Computed values

nickel disilicide (NiSi2) in P-3m1, (11-20)-oriented surface, 5.7 Å film by DFT-PBE (remark: doubtful: it includes the strain energy of another functional's geometry) -> surface energy γ 1.15 J/m2
Cd3HgSSe3 in R3m by DFT-PBEsol -> Voigt–Reuss–Hill shear modulus 15.44 GPa, Young's modulus (Voigt–Reuss–Hill average) 42.29 GPa, c11 79.52 GPa, c12 43.48 GPa, c13 39.13 GPa, c33 82.96 GPa